DFT results

We ran a collision-limit estimate on ωB97M(2)//PBE0-D3(BJ) on the gas-phase reaction SeCl(NHMe) → SeCl + NHMe (remark: not checked against measurements) and found that its log₁₀ of the upper-bound high-pressure-limit rate coefficient in s⁻¹ at 200 °C is -9.9, its log₁₀ of the upper-bound high-pressure-limit rate coefficient in s⁻¹ at 300 °C is -5.1 and its log₁₀ of the upper-bound high-pressure-limit rate coefficient in s⁻¹ at 400 °C is -1.7. We ran a collision-limit estimate on ωB97M(2)//PBE0-D3(BJ) on the gas-phase reaction AsMe2(OEt) → AsMe2 + OEt (remark: not checked against measurements) and found that its log₁₀ of the upper-bound high-pressure-limit rate coefficient in s⁻¹ at 200 °C is -14.2, its log₁₀ of the upper-bound high-pressure-limit rate coefficient in s⁻¹ at 300 °C is -8.3 and its log₁₀ of the upper-bound high-pressure-limit rate coefficient in s⁻¹ at 400 °C is -4.2. When the gas-phase reaction Co(CO)2(NO)(OH2) → Co(CO)2(NO) + H2O is calculated with a collision-limit estimate on ωB97M-V//PBE0-D3(BJ) (remark: not checked against measurements; spin-contaminated), the log₁₀ of the upper-bound high-pressure-limit rate coefficient in s⁻¹ at 200 °C is 11.2, the log₁₀ of the upper-bound high-pressure-limit rate coefficient in s⁻¹ at 300 °C is 12.2 and the log₁₀ of the upper-bound high-pressure-limit rate coefficient in s⁻¹ at 400 °C is 12.9. We ran a collision-limit estimate on PBE0-D3(BJ) on the gas-phase reaction InF3(C2H4) → InF3 + C2H4 (remark: not checked against measurements) and found that its log₁₀ of the upper-bound high-pressure-limit rate coefficient in s⁻¹ at 200 °C is 8.0, its log₁₀ of the upper-bound high-pressure-limit rate coefficient in s⁻¹ at 300 °C is 9.4 and its log₁₀ of the upper-bound high-pressure-limit rate coefficient in s⁻¹ at 400 °C is 10.3. We ran a collision-limit estimate on CCSD(T)//PBE0-D3(BJ) on the gas-phase reaction GaMe2(nBu) → GaMe2 + nBu (remark: not checked against measurements) and found that its log₁₀ of the upper-bound high-pressure-limit rate coefficient in s⁻¹ at 200 °C is -13.8, its log₁₀ of the upper-bound high-pressure-limit rate coefficient in s⁻¹ at 300 °C is -7.9 and its log₁₀ of the upper-bound high-pressure-limit rate coefficient in s⁻¹ at 400 °C is -3.7. We ran a collision-limit estimate on ωB97M(2)//PBE0-D3(BJ) on the gas-phase reaction In(CF3)Cl2 → InCl2 + CF3 (remark: not checked against measurements) and found that its log₁₀ of the upper-bound high-pressure-limit rate coefficient in s⁻¹ at 200 °C is -7.4, its log₁₀ of the upper-bound high-pressure-limit rate coefficient in s⁻¹ at 300 °C is -2.9 and its log₁₀ of the upper-bound high-pressure-limit rate coefficient in s⁻¹ at 400 °C is 0.2. When the gas-phase reaction ReCp(CO)2(py) → ReCp(CO)2 + pyridine (py: pyridine) is calculated with a collision-limit estimate on PBE0-D3(BJ) (remark: not checked against measurements), the log₁₀ of the upper-bound high-pressure-limit rate coefficient in s⁻¹ at 200 °C is -2.1, the log₁₀ of the upper-bound high-pressure-limit rate coefficient in s⁻¹ at 300 °C is 1.5 and the log₁₀ of the upper-bound high-pressure-limit rate coefficient in s⁻¹ at 400 °C is 4.1. We ran a collision-limit estimate on ωB97M-V//PBE0-D3(BJ) on the gas-phase reaction SiF3(OH) → SiF2(OH) + F (remark: not checked against measurements) and found that its log₁₀ of the upper-bound high-pressure-limit rate coefficient in s⁻¹ at 200 °C is -57.5, its log₁₀ of the upper-bound high-pressure-limit rate coefficient in s⁻¹ at 300 °C is -44.4 and its log₁₀ of the upper-bound high-pressure-limit rate coefficient in s⁻¹ at 400 °C is -35.1. We ran a collision-limit estimate on ωB97M(2)//PBE0-D3(BJ) on the gas-phase reaction Ga(NMe2)2(OiPr) → Ga(NMe2)2 + OiPr (remark: not checked against measurements) and found that its log₁₀ of the upper-bound high-pressure-limit rate coefficient in s⁻¹ at 200 °C is -23.1, its log₁₀ of the upper-bound high-pressure-limit rate coefficient in s⁻¹ at 300 °C is -15.6 and its log₁₀ of the upper-bound high-pressure-limit rate coefficient in s⁻¹ at 400 °C is -10.3. We ran a collision-limit estimate on PBE0-D3(BJ) on the gas-phase reaction TaCl5(py) → TaCl5 + pyridine (py: pyridine) (remark: not checked against measurements) and found that its log₁₀ of the upper-bound high-pressure-limit rate coefficient in s⁻¹ at 200 °C is 5.9, its log₁₀ of the upper-bound high-pressure-limit rate coefficient in s⁻¹ at 300 °C is 8.1 and its log₁₀ of the upper-bound high-pressure-limit rate coefficient in s⁻¹ at 400 °C is 9.7. We ran a collision-limit estimate on ωB97M(2)//PBE0-D3(BJ) on the gas-phase reaction GeMe2F2 → GeMe2F + F (remark: not checked against measurements) and found that its log₁₀ of the upper-bound high-pressure-limit rate coefficient in s⁻¹ at 200 °C is -44.0, its log₁₀ of the upper-bound high-pressure-limit rate coefficient in s⁻¹ at 300 °C is -33.3 and its log₁₀ of the upper-bound high-pressure-limit rate coefficient in s⁻¹ at 400 °C is -25.7. When the gas-phase reaction Si(iPr)4 → Si(iPr)3 + iPr is calculated with a collision-limit estimate on r²SCAN-D4//PBE0-D3(BJ) (remark: not checked against measurements), the log₁₀ of the upper-bound high-pressure-limit rate coefficient in s⁻¹ at 200 °C is -11.7, the log₁₀ of the upper-bound high-pressure-limit rate coefficient in s⁻¹ at 300 °C is -5.9 and the log₁₀ of the upper-bound high-pressure-limit rate coefficient in s⁻¹ at 400 °C is -1.9. We ran a collision-limit estimate on PBE0-D3(BJ) on the gas-phase reaction Ti(NEtMe)4 → Ti(NEtMe)3 + NEtMe (remark: not checked against measurements) and found that its log₁₀ of the upper-bound high-pressure-limit rate coefficient in s⁻¹ at 200 °C is -14.2, its log₁₀ of the upper-bound high-pressure-limit rate coefficient in s⁻¹ at 300 °C is -8.1 and its log₁₀ of the upper-bound high-pressure-limit rate coefficient in s⁻¹ at 400 °C is -3.9. When the gas-phase reaction AlCl3(CO) → AlCl3 + CO is calculated with a collision-limit estimate on CCSD(T)//PBE0-D3(BJ) (remark: not checked against measurements; at the collision or kT/h limit), the log₁₀ of the upper-bound high-pressure-limit rate coefficient in s⁻¹ at 400 °C is 13.1. We ran a collision-limit estimate on r²SCAN-D4//PBE0-D3(BJ) on the gas-phase reaction PdMe2(PMe3)2 → PdMe2(PMe3) + PMe3 (remark: not checked against measurements) and found that its log₁₀ of the upper-bound high-pressure-limit rate coefficient in s⁻¹ at 200 °C is 4.3, its log₁₀ of the upper-bound high-pressure-limit rate coefficient in s⁻¹ at 300 °C is 7.0 and its log₁₀ of the upper-bound high-pressure-limit rate coefficient in s⁻¹ at 400 °C is 8.9. When the gas-phase reaction GeH3(hmds) → GeH3 + hmds (hmds: bis(trimethylsilyl)amido) is calculated with a collision-limit estimate on CCSD(T)//PBE0-D3(BJ) (remark: not checked against measurements), the log₁₀ of the upper-bound high-pressure-limit rate coefficient in s⁻¹ at 200 °C is -22.0, the log₁₀ of the upper-bound high-pressure-limit rate coefficient in s⁻¹ at 300 °C is -14.8 and the log₁₀ of the upper-bound high-pressure-limit rate coefficient in s⁻¹ at 400 °C is -9.7. When the gas-phase reaction AlF(OH)2 → AlF(OH) + OH is calculated with a collision-limit estimate on ωB97M(2)//PBE0-D3(BJ) (remark: not checked against measurements), the log₁₀ of the upper-bound high-pressure-limit rate coefficient in s⁻¹ at 200 °C is -40.5, the log₁₀ of the upper-bound high-pressure-limit rate coefficient in s⁻¹ at 300 °C is -30.3 and the log₁₀ of the upper-bound high-pressure-limit rate coefficient in s⁻¹ at 400 °C is -23.2. When the gas-phase reaction Hf(NMe2)2(OH)2 → Hf(NMe2)(OH)2 + NMe2 is calculated with a collision-limit estimate on CCSD(T)//PBE0-D3(BJ) (remark: not checked against measurements), the log₁₀ of the upper-bound high-pressure-limit rate coefficient in s⁻¹ at 200 °C is -23.2, the log₁₀ of the upper-bound high-pressure-limit rate coefficient in s⁻¹ at 300 °C is -16.0 and the log₁₀ of the upper-bound high-pressure-limit rate coefficient in s⁻¹ at 400 °C is -10.8. We ran a collision-limit estimate on CCSD(T)//PBE0-D3(BJ) on the gas-phase reaction RhI → Rh + I (remark: not checked against measurements; spin-orbit coupling is treated only roughly; a ground state's spin is unsure; the program warned about an electronic state) and found that its log₁₀ of the upper-bound high-pressure-limit rate coefficient in s⁻¹ at 200 °C is -18.2, its log₁₀ of the upper-bound high-pressure-limit rate coefficient in s⁻¹ at 300 °C is -12.5 and its log₁₀ of the upper-bound high-pressure-limit rate coefficient in s⁻¹ at 400 °C is -8.5. When the gas-phase reaction YCp2(SMe) → YCp2 + SMe is calculated with a collision-limit estimate on ωB97M(2)//PBE0-D3(BJ) (remark: not checked against measurements), the log₁₀ of the upper-bound high-pressure-limit rate coefficient in s⁻¹ at 200 °C is -23.2, the log₁₀ of the upper-bound high-pressure-limit rate coefficient in s⁻¹ at 300 °C is -15.9 and the log₁₀ of the upper-bound high-pressure-limit rate coefficient in s⁻¹ at 400 °C is -10.7. We ran a collision-limit estimate on r²SCAN-D4//PBE0-D3(BJ) on the gas-phase reaction AlMe2(CH2SiMe3) → AlMe2 + CH2SiMe3 (remark: not checked against measurements) and found that its log₁₀ of the upper-bound high-pressure-limit rate coefficient in s⁻¹ at 200 °C is -16.4, its log₁₀ of the upper-bound high-pressure-limit rate coefficient in s⁻¹ at 300 °C is -10.1 and its log₁₀ of the upper-bound high-pressure-limit rate coefficient in s⁻¹ at 400 °C is -5.6. We ran a collision-limit estimate on r²SCAN-D4//PBE0-D3(BJ) on the gas-phase reaction CuCl(vtms) → CuCl + SiMe3(vinyl) (vtms: vinyltrimethylsilane) (remark: not checked against measurements) and found that its log₁₀ of the upper-bound high-pressure-limit rate coefficient in s⁻¹ at 200 °C is -5.6, its log₁₀ of the upper-bound high-pressure-limit rate coefficient in s⁻¹ at 300 °C is -1.5 and its log₁₀ of the upper-bound high-pressure-limit rate coefficient in s⁻¹ at 400 °C is 1.4. We ran a collision-limit estimate on ωB97M(2)//PBE0-D3(BJ) on the gas-phase reaction GaH2Et → GaH2 + Et (remark: not checked against measurements) and found that its log₁₀ of the upper-bound high-pressure-limit rate coefficient in s⁻¹ at 200 °C is -14.6, its log₁₀ of the upper-bound high-pressure-limit rate coefficient in s⁻¹ at 300 °C is -8.8 and its log₁₀ of the upper-bound high-pressure-limit rate coefficient in s⁻¹ at 400 °C is -4.7. We ran a collision-limit estimate on ωB97M-V//PBE0-D3(BJ) on the gas-phase reaction BiCl2(OH) → BiCl2 + OH (remark: not checked against measurements) and found that its log₁₀ of the upper-bound high-pressure-limit rate coefficient in s⁻¹ at 200 °C is -15.5, its log₁₀ of the upper-bound high-pressure-limit rate coefficient in s⁻¹ at 300 °C is -9.8 and its log₁₀ of the upper-bound high-pressure-limit rate coefficient in s⁻¹ at 400 °C is -5.8.